Calculated properties

EuCs₂Br₄ [I4/mmm]
functional: PBEsol
PBEsol gap of the bands other than f, at the valence in the Hubbard-I limit: 4.2 eV